amorphous SiO2 with 4.1 OH/nm², SiH4 adsorbed, 1.45 nm² cell
functional: r2SCAN+rVV10
remark: not checked against measurements; one patch of a glass that a learned potential made; the slab has a lower form
molecular adsorption energy (negative if bound): -0.33 eV